DFT results

cubic Ni16Ti7SbO32 in P-43m; PBEsol; calculated density: 5.55 g/cm^3; formation energy ΔEcp relative to the most competing phases: 175 meV per atom
monoclinic Li4Sr3La5O12 in Pm; r²SCAN+rVV10; calculated density: 5.96 g/cm^3; formation energy ΔEcp relative to the most competing phases: 13 meV per atom; cohesive energy (E_coh): 5.90 eV/atom; DOS at the Fermi level: 0.16 per eV per atom
orthorhombic Ti16Si32N in Pmm2, NSP calculation; r2SCAN; calculated density: 4.04 g/cm^3; cohesive energy (E_coh): 5.18 eV/atom; DOS at the Fermi level: 0.267 per eV per atom
hexagonal Mo31SiS64 in P-6m2; r²SCAN+rVV10; calculated density: 4.84 g/cm^3; formation energy ΔEcp relative to the most competing phases: 37 meV per atom; cohesive energy (E_coh): 4.99 eV/atom
orthorhombic Ru5PtGa6 in Immm; r2SCAN; calculated density: 11.38 g/cm^3; formation energy ΔEcp relative to the most competing phases: 0 meV per atom; cohesive energy (E_coh): 4.94 eV/atom; DOS at the Fermi level: 0.50 per eV per atom
Ga2GeSe in I-42d; rev-vdW-DF2; calculated density: 4.94 g/cm^3; formation energy ΔEcp relative to the most competing phases: -1 meV per atom
orthorhombic Ru2Ge3 in Pbcn; LDA; calculated density: 9.51 g/cm^3; formation energy ΔEcp relative to the most competing phases: -81 meV per atom; vs experiment: density = 9.23 g/cm³ (orthorhombic)
orthorhombic C2N2SeS2 in Pnma; r²SCAN+rVV10; calculated density: 2.44 g/cm^3; formation energy ΔEcp relative to the most competing phases: 436 meV per atom; cohesive energy (E_coh): 4.40 eV/atom